DFT results

TiN(111) covered by a full O layer sitting where the next N layer would be, one-third H-terminated, with the O-MoOCl$_{3}$* formed by O-H* + MoOCl$_{4}$ → O-MoOCl$_{3}$* + HCl, reaction MoOCl3* + H2 → MoHCl3(OH)*, 0.93 nm² supercell / r²SCAN+rVV10 (remark: not checked against measurements; other bonds change too; the precursor's own reaction is doubtful) / activation barrier (from the adsorbed state) 1.24 eV / transition-state energy (relative to the separated reactants) 1.16 eV / reaction energy (from the separated reactants to the adsorbed products, with the surface annealed) -0.14 eV
bare amorphous HfO2, reaction Mo(CO)6 → Mo(CO)5* + CO, 1.19 nm² cell / rev-vdW-DF2//r²SCAN+rVV10 (remark: r2SCAN+rVV10 missed its lab check on barriers; one patch of a glass that a learned potential made) / activation barrier (from the adsorbed state) 0.95 eV / transition-state energy (relative to the separated reactants) 0.10 eV
bare Ru(0001) surface, reaction C3H4F3S* → C3H4F3* + S* at a full inhibitor layer of CF3C2H4SH (bound by CF3C2H4SH → C3H4SF3* + ½ H2; 5.7 per nm²), 1.57 nm² supercell / r²SCAN+rVV10 (remark: this method missed its lab check on layers' densities and losses) / activation barrier 0.92 eV
OH/H-terminated Si(100)-(2×1) (one of each per dimer, all OH on the same side of the dimer row), reaction O-H* + Hf(MeCp)2Me(OMe) → O-Hf(MeCp)2(OMe)* + CH4 (Hf(MeCp)2Me(OMe) = methoxo(methyl)bis(methylcyclopentadienyl)hafnium), 1.18 nm² supercell / HSE06-D3(BJ)//r²SCAN+rVV10 (remark: r2SCAN+rVV10 missed its lab check on barriers) / activation barrier (from the adsorbed state) 0.62 eV / transition-state energy (relative to the separated reactants) -0.49 eV
amorphous SiO$_{2}$ film surface with an areal OH density of 4.1/nm², reaction C4H7O2* + H2O → nPrCOOH + OH* at a full inhibitor layer of butanoic acid (bound by nPrCOOH + OH* → C4H7O2* + H2O; 3.4 per nm²), 1.45 nm² supercell / HSE06-D3(BJ)//r²SCAN+rVV10 (remark: r2SCAN+rVV10 missed its lab check on layers' densities and losses; a higher saddle may lie on the way; one patch of a glass that a learned potential made; the slab has a lower form) / activation barrier (from the adsorbed state) 0.94 eV / transition-state energy (relative to the separated reactants) 0.49 eV
bare W(110) surface, reaction C5H7N2* + H2 → IMe + H* at a full inhibitor layer of 1,3-dimethylimidazol-2-ylidene (bound by IMe → C5H7N2* + ½ H2; 3.4 per nm²), 1.48 nm² supercell / r²SCAN+rVV10 (remark: this method missed its lab check on layers' densities and losses; the saddle may be that of another motion) / activation barrier (from the adsorbed state) 0.36 eV / transition-state energy (relative to the separated reactants) 0.31 eV / largest barrier from a minimum on the path itself 1.23 eV